Calculated properties

Task: estimate the HSE06 hybrid DFT result for AgCdGaTe3 (space group Cm).
Answer: calculated direct gap Eg^dir 0.75 eV

Q: What does r2SCAN meta-GGA give for AgGe2Si21O48 (space group No. 1)?
A: The mean atomic volume is 12.9 Å3/atom.

Q: What does r2SCAN meta-GGA give for Heusler Pd2ZrAl (space group No. 225)?
A: The ΔEf is -0.83 eV per atom.

Q: What does r2SCANh give for ordered Mg0.5Hg0.25Zn0.25S (space group No. 121)?
A: The mean atomic volume is 22.5 Å3/atom.